DFT results

PBEsol ΔSCF on r2SCAN geometries predicts that Ca on Y's site next to Si on Y's site in cubic Y2O3 (space group Ia-3) (charge 0, on the Y site with 6 O at 2.25 to 2.33 Å, atom: Si with 4 O at 1.67 to 1.69 Å, part of the defect) (remark: such values missed their lab check; the frozen core may make Si's shifts 10 to 20% too large) has a Si 2p core-level shift with respect to Si_Y in the +1 charge state of -0.28 eV. PBEsol ΔSCF on r2SCAN geometries gives the C_N–H_i center in hexagonal boron nitride (at the measured lattice, charge 0, atom: B with 2 N at 1.44 Å and 1 C at 1.52 Å, 1.5 Å from the defect) (remark: such values missed their lab check, which had only other elements) a ΔEB(B 1s) relative to the perfect crystal of -0.72 eV. r2SCAN+rVV10 predicts that the band of the C-C stretch of CH3 bonded to C (mixed with the O-C stretch of CH bonded to two C and O; the lower in wavenumber of 2 such; one mode per cell) at the reacting site before the step O-AlMe(OiPr)* + H2O → O-Al(OH)(OiPr)* + CH4 (earlier: AlMe2(OiPr) monomer binds at O-H and loses Me as CH4) on amorphous InGaZnO4 with 6.9 OH/nm² (A_cell = 1.2 nm²) (remark: one small patch, and a learned potential made the glass) has an average length of the stretching bonds of 1.516 angstrom, a longitudinal interatomic force constant (Cartesian IFC) of the bond of 18.8 eV/Å² and a contrib. of named motion to band of 50 %. B3LYP-D4/C-PCM gives the second transition state of F⁻-induced Si-Si bond cleavage in the Si cluster model SiF3-SiH2SiH3 in aqueous solution (3 further explicit waters, etchant at 1 mol/L, associative path; at this point: Si-O forms) a Si(central)–Si(leaving) bond length of 2.355 angstrom, an imaginary frequency magnitude of 77 cm⁻¹, a forming Si–O bond distance of 2.576 angstrom and an angle between the forming bond and the leaving-group bond of 77 °. DD-PBE0 predicts that Cl at an interstitial site in amorphous In-Ga-Zn oxide (In:Ga:Zn = 2:3:1 at. ratio) (mean across sites, EF at CBM, reservoir ½Cl2) (remark: a learned potential made the glass; not checked against measurements) has an energy required to form the defect in charge state -1 of -1.18 eV. r2SCAN with semicore states gives a Ga atom (bonded to 4 O at 1.83 to 1.95 Å) (the highest in coupling of 3 such) in amorphous multicomponent oxide with In, Ga and Zn cations in a mole ratio of 1:4:1 (quenched structure 7, no defects) (remark: such values missed their lab check; a learned potential made the glass) a ⁷¹Ga quadrupole coupling C_Q (eQV_zz/h) of 23.5 MHz. r2SCAN+rVV10 predicts that HfO2 in the orthorhombic Pbcn structure with 6.25% Er on the cation sublattice and 1.56% charge-compensating vacancies on the O sublattice (Hf30Er2O63 SQS supercell, one configuration, matched to the polar phase's (001) plane at -2% biaxial strain, own lowest-energy orientation) (remark: not checked against measurements; 4f levels left out) has a calculated energy gap (counting any defect levels) of 3.86 eV. r2SCAN-D4/SMD//B3LYP-D4 with 12 explicit outer waters gives H⁺ release from C4H6O5 forming C4H5O5⁻ in aqueous medium (ligand, in any protonation state: L-malate) (remark: the method's mean absolute error on like measurements is 2.0 log units) a pKa (25 °C) of 4.8.